DFT results

When the reaction Ir(EtCp)(CO)2* → Ir(CO)2* + (EtCp)* on Ir(111) precovered with 5.6 CO per nm² (1.61 nm² cell) is calculated with rev-vdW-DF2, the iridium-carbon distance in the activated complex (bond being broken) is 2.54 angstrom, the abs(ν_imag) at the TS, rigid slab is 205 1/cm, the net Bader charge on the adsorbate in the activated complex is 0.10 e and the zero-point energy correction to the forward activation energy is -0.08 eV.